We ran r2SCAN+U on Ba2LaCu2NbO8 (Ima2, No. 46) and found that its magnetic moment is 0.00 μ_B/atom.
We ran an index that was given by hand on TiTaSbO6 (P-1) (gap: HSE06, wavelength: 365, pitch: 164, height: 292) (remark: with an index that was given by hand) and found that its flat-lens zone efficiency at λ = 365 nm is 90.4 %, its film n at 365 nm is 2.80 and its film extinction coefficient at 365 nm is 0.00.
When pyrite-type CdSe2 (Pa-3) is calculated with AMSET without the carriers' screening of phonons (r2SCAN's bands fitted to HSE06's, with spin-orbit coupling), the μe (AMSET, 300 K) is 34 cm²/Vs, the AMSET power factor at room temperature and optimal electron doping is 11.9 μW/(cm K²), the S (AMSET, ne = 10¹⁹ cm⁻³, T = 300 K) is -356 uV/K, the peak n-type ZT at room temperature with an assumed lattice thermal conductivity is 0.29, the AMSET-calculated n-type mobility at room temperature along the axis with the second-highest mobility is 34 cm²/Vs and the inverse electron lifetime due to polar phonons in the impurity-free crystal at room temperature is 94.0 per ps.
We ran DFT (r2SCAN) on Y2W2C3 (C2/m, No. 12) and found that its calculated density is 9.34 g/cm³, its energy above the lowest-energy combination of other phases is -31 meV per atom, its cohesive energy of the solid is 7.14 eV/atom and its density of states at the Fermi level is 0.21 per eV per atom.
When Ca2CdSb2 (Pnma, No. 62) is calculated with AMSET without the carriers' screening of phonons (r2SCAN's bands fitted to HSE06's, with spin-orbit coupling), the relative contribution of polar optical phonons to hole scattering in the pure crystal at 900 K is 98 %, the p-type power factor anisotropy at 900 K (AMSET, best-axis peak over worst-axis value at the same doping) is 2.7, the p-type PF_max (AMSET, best axis, 900 K) is 8.5 μW/(cm K²), the p-type conductivity at p = 10¹⁹ cm⁻³ and 900 K (AMSET) is 38 S/cm and the μp from AMSET at 900 K and 10¹⁹ holes/cm³ is 22 cm²/Vs.
We ran DFT (r2SCAN) on Hf3TaC4 (R-3m, No. 166) and found that its degree of current spin polarization (negative when minority-spin dominated) is 0.00 %, its lowest plasma frequency ωp along any direction is 4.60 eV, its largest principal plasma frequency is 5.04 eV, its bulk resistivity times mean free path, ρ0λ is 15.6 10⁻¹⁶ Ω m², its minimum ρλ over the transport axes is 14.6 10⁻¹⁶ Ω m² and its ρ × λ (worst-case axis) is 18.0 10⁻¹⁶ Ω m².
We ran DFT (r2SCAN) on Ti2NbHg (P4/mmm, No. 123) and found that its bulk modulus is 110 GPa.
When BaTi2O5 (C2, No. 5) is calculated with r2SCAN, quasi-harmonic to first order, the mean linear thermal expansion coefficient at room temperature from r2SCAN is 10.0 10⁻⁶/K, the mean linear CTE (300–1000 K, r2SCAN) is 11.1 10⁻⁶/K, the mode-averaged Grüneisen parameter at room temperature calculated with the r²SCAN functional is 1.50 and the r2SCAN thermal pressure coefficient at room temperature is 3.77 MPa/K.
When LaGaTeO6 (P312) is calculated with hybrid DFT (HSE06), the calculated minimum direct band gap is 5.29 eV and the calculated band-gap energy (incl. SOC) is 5.15 eV.
We ran DFT (r2SCAN) on NiPdSn2 (Pmc21) and found that its magnetic moment is 0.00 μ_B/atom.
When stoiberite (Cu5V2O10) (gap: own, wavelength: 263, period: 136, width: 41, height: 204) is calculated with Meep, on r2SCAN+U, the extinction ratio of the wire-grid polarizer at 263 nm is 46.4 dB and the optical transmittance of the wire grid at a wavelength of 263 nm is 27 %.
We ran r2SCAN+U on BaCr2(P2O7)2 (P-1, No. 2) and found that its exothermicity of the reaction with ice is 0.04 eV per molecule.
We ran strained cells' levels (r2SCAN, without spin-orbit coupling) on Cu2MgGeTe4 (I-42m, No. 121) (temperature: 900, bands: hse06, carriers: holes, doping: 19) and found that its hole deformation potential is 1.6 eV.
We ran r2SCAN+rVV10 on the (211) surface of In8Se (I4/mmm, No. 139) and found that its work function φ is 4.30 eV.
When TiCuSn (P63mc) is calculated with r2SCAN+rVV10, the ratio of the two largest principal plasma energies (smaller/larger) is 0.45, the solar absorptivity of a planar surface is 51 %, the visible light transmittance of a film 10 nm thick is 31 %, the quasi-static Q_LSPR (−ε1/ε2) at 633 nm is 0.00, the optical reflectance for 633 nm light is 45 % and the polarization contrast in reflectance at 633 nm is 5 points.
When ordered Hf0.25Ti0.75C (Cmmm, No. 65) is calculated with DFT (r2SCAN), the a* − b* is -0.8.
We ran DFT-PBEsol on the (103) surface of Co4Be3B (P4/mmm, No. 123) and found that its surface energy σ is 3.05 J/m^2.
We ran HSEsol on TiGe2O6 (P4_2/mnm, No. 136) and found that its calculated minimum direct band gap is 3.27 eV, its calculated band-gap energy (incl. SOC) is 3.27 eV, its calculated density is 5.65 g/cm³ and its energy above the lowest-energy combination of other phases is 38 meV per atom.
We ran DFT (r2SCAN) on PtGaO4 (I4_1md, No. 109) and found that its ΔEf is -1.14 eV/atom.
We ran DFT (r2SCAN) on the (11-28) surface of YZnGe (P63/mmc) and found that its surface energy σ is 1.30 J/m^2.
We ran DFT (r2SCAN) on YGaN2 (Pna2_1, No. 33) and found that its average volume per atom is 14.3 Å^3/atom.
We ran DFT (r2SCAN) on DyFe2B2 (Fddd, No. 70) and found that its calculated density is 8.03 g/cm³, its energy above the lowest-energy combination of other phases is 123 meV per atom and its density of states at the Fermi level is 0.29 per eV per atom.
When Fe2Ni (Cmcm, No. 63) is calculated with DFT (r2SCAN), the magnetic moment is 2.19 μ_B/atom.
We ran DFT (r2SCAN) on ScZrTi2As2 (I4mm, No. 107) and found that its ratio of the two largest principal plasma energies (smaller/larger) is 0.98, its solar absorptivity of a planar surface is 46 %, its visible light transmittance of a film 200 nm thick is 0.00 %, its quasi-static Q_LSPR (−ε1/ε2) at 555 nm is 0.00, its optical reflectance for 555 nm light is 50 % and its polarization contrast in reflectance at 555 nm is 4 points.
When LaAuO3 (Pbcm, No. 57) is calculated with AMSET (on r2SCAN's bands), the electron mobility in the photodiode is 3.3 cm²/Vs and the hole mobility in the photodiode is 3.3 cm²/Vs.
When Ra3Y4O9 (R32, No. 155) is calculated with hybrid DFT (HSE06), the calculated minimum direct band gap is 4.40 eV.
When AlSiTe3 (P-31m, No. 162) is calculated with DFT (r2SCAN), the electronic part of the relative permittivity (εel) is 9.50.
We ran DFT (r2SCAN) on the (100) surface of Sr3Sn2O7 (Cmcm) and found that its ionization potential (IP) is 4.50 eV.
We ran DD-RSH-CAM with spin-orbit coupling on Bi2WO6 (C2/m, No. 12) and found that its calculated band gap Eg is 3.58 eV.
We ran DFT (r2SCAN) on VFe4Co (P3m1, No. 156) and found that its ΔEf is -0.13 eV/atom.
We ran DFT (r2SCAN) on CuCrHfSe4 (Imma) and found that its ΔEf is -1.02 eV/atom.
When KYGeS4 (P2_1, No. 4) is calculated with DFT (r2SCAN), the bulk modulus is 26 GPa.